Computed values

r2SCAN+rVV10 gives a single O adatom on bare NiSi(010), in the setting Pnma, whose b is the shortest axis (remark: this method missed its lab check on barriers; probably depends on the cell's size; the thin slab distorts; the surface is metastable, as it has a lower form) an adatom migration barrier for hopping in the second most favourable direction of 2.923 eV.
r2SCAN+rVV10 predicts that a single O adatom on bare InP(110) (remark: this method missed its lab check on barriers) has an adatom migration barrier for hopping in the second most favourable direction of 2.220 eV.